Crystal	Symmetry	observed	Method	Total magnetic moment per atom [μB/atom]
Fe3P	I-4	saturation moment per atom 1.38 μB	r2SCAN0	2.33